DFT results

Pt$_{3}$NdB$_{2}$ (P6/mmm, #191) / r2SCAN (remark: 4f levels left out) / calculated band gap 0.0 eV
BiPbTh$_{2}$Po$_{2}$ (P$\bar{4}$m2, #115) / r²SCAN+rVV10 / magnetization M 0.0 μB/atom
Bi$_{7}$Nd$_{3}$ (Cmmm, #65) / PBEsol, at 300 K with vibrations / PBEsol volume at 300 K including vibrational effects 30.23 Å³/atom
GaAcO$_{3}$ (I4/mcm, #140) / r2SCAN / mass per unit volume 9.30 g/cc / cohesive energy per atom 5.94 eV per atom
NbPtSn (P63mc) / r2SCAN / magnetization M 0.0 μB/atom
rubidium hexafluorosilicate (Fm$\bar{3}$m, #225) / r²SCAN+rVV10 / volume per atom 16 Å³/atom
PdHgCs$_{2}$Cl$_{6}$ (I4/mmm, #139) / a calculation of effective masses (r²SCAN on HSE06's structure, without spin-orbit coupling) / average effective mass of holes 2.32 m_e / m*$_{DOS}$,e 3.17 m_e / smallest principal value of the conduction-band effective mass tensor 1.11 m_e / maximum directional electron effective mass 2.55 m_e / interband spacing to the next-higher band at the electron band edge 2.18 eV / m*$_{DOS}$,h 4.01 m_e
Rh$_{2}$Th (P6$_{3}$/mmc, #194) / r2SCAN / resistivity ρ at 300 K 49 μΩ-cm
HfMgF$_{6}$ (R$\bar{3}$, #148) / r2SCAN (remark: without LO-TO splitting) / highest phonon wavenumber at q = 0 (without LO–TO splitting) 658 cm^-1
Ge$_{2}$S$_{3}$ (C2/c, #15) / r²SCAN+rVV10 / formation enthalpy -0.2 eV per atom
Na2(NO2)(NO3) (C2) / r2SCAN / mass per unit volume 2.28 g/cc / E$_{hull}$ (compound itself excluded from the hull) 39 meV atom⁻¹ / cohesive energy per atom 3.83 eV per atom
ZrCuGa (P-6m2) / r2SCAN / volume per atom 17 Å³/atom
Nb2SiB2 (P4/mbm), wavelength: 633, thickness: 10 / PBEsol / b* 2 / CIELAB chroma C*$_{ab}$ 2 / planar-surface α$_{s}$ 43 % / T$_{vis}$ (daylight, 10 nm thick film) 21 % / hyperbolic bandwidth 0.00 eV / reflectance contrast between polarisations at 633 nm 3 points
Tl2MgBr4 (I4/mmm) / DD-r²SCANH with spin-orbit coupling / DD-r²SCANH direct–fundamental gap difference E$_{g}$,dir − E$_{g}$ 0.33 eV
YRbCs$_{2}$F$_{6}$ (Fm$\bar{3}$m, #225) / HSE06 / high-frequency dielectric constant 2.04 / lowest optical phonon frequency ω$_{opt}$(Γ) -71 cm^-1 / max. Gamma-point phonon frequency (incl. LO/TO splitting) 482 cm^-1
Ba$_{2}$SrNbO$_{6}$H (P1, #1) / HSE06 / calculated smallest direct band-gap energy E$_{g}$,dir 5.08 eV